* monoclinic lithium nitridoborate: DFT-r2SCAN mean Bader basin volume (Li) 3.2 Å³, mean Bader basin volume (B) 3.3 Å³, mean Bader basin volume (N) 21.4 Å³
* RbCaFe2Br8 (#2): r²SCAN+U+rVV10 mean Bader basin volume (Rb) 31.9 Å³, mean Bader basin volume (Ca) 13.8 Å³, mean Bader basin volume (Fe) 13.5 Å³, mean Bader basin volume (Br) 39.6 Å³
* La6AgZn3 (#11): DFT-r2SCAN mean Bader basin volume (La) 27.6 Å³, mean Bader basin volume (Ag) 32.4 Å³, mean Bader basin volume (Zn) 27.8 Å³
* SrV2F6 (#162): r²SCAN+U mean Bader basin volume (Sr) 17.6 Å³, mean Bader basin volume (V) 10.3 Å³, mean Bader basin volume (F) 15.8 Å³